According to r2SCAN, the (001) surface of ε-FeSi (space group P213) (6.6 Å film) has a max. atomic spin moment ms of 2.555 μ_B.
At the PBEsol level, Cr2GaC (11-20) (space group No. 166) (8.5 Å thin film) (remark: doubtful: differences from other cells or methods may come from unequal k-meshes, smearings or other settings) shows a max. atomic spin moment ms of 2.037 μ_B.